{"compound": "monoclinic ZrO2", "space_group": "P21/c", "system": "La on Zr's site next to a vacancy of O, charge -2, spin 1/2, on the O site with 3 Zr at a mean 2.09 Å, about C1 symmetry", "method": "PBEsol on HSE06 geometries", "sum of La atomic spin populations [electrons]": 0.03, "sum of O atomic spin populations [electrons]": 0.31, "sum of Zr atomic spin populations [electrons]": 0.66}